| Crystal | System | Theory | Remark | Result |
|---|---|---|---|---|
| structurally distorted (100)-oriented cubic TaN with a bare surface | Ta atom (bonded to 5 Cl, and to N and 2 Ta of the surface) of intact adsorbed TaCl5, surface coverage 0.65 nm⁻² | r2SCAN ΔSCF on r2SCAN+rVV10 geometries | its lab check passed, but had no case like this; the thin slab distorts; the surface is metastable, as it has a lower form; the slab is probably too thin, so it may be 0.4 eV off; its calibration, in a metal, may not carry over; less sure for a transition metal in a compound | core-level Ta 4f7/2 binding energy (from the Fermi level, calibrated to one measured line) 23.77 eV |
| pristine tantalum (110) substrate | surface Ta atom (bonded to 10 Ta, and to Cl of the adsorbate; level with the adsorbate-free surface's top heavy atom; one of 4 alike) beside the adsorbed product of the step HfCl4 → HfCl3* + Cl*, surface coverage 0.81 nm⁻² | r2SCAN ΔSCF on r2SCAN+rVV10 geometries | its lab check passed, but had no case like this; the product may have lower forms | core-level Ta 4f7/2 binding energy (from the Fermi level, calibrated to one measured line) 22.03 eV; core-level Ta 4f7/2 binding-energy shift (relative to the substrate's own line) 0.47 eV; initial-state part of the Ta 4f7/2 shift (relative to the substrate's own line) 0.55 eV; final-state (screening) part of the Ta 4f7/2 shift (relative to the substrate's own line) -0.08 eV |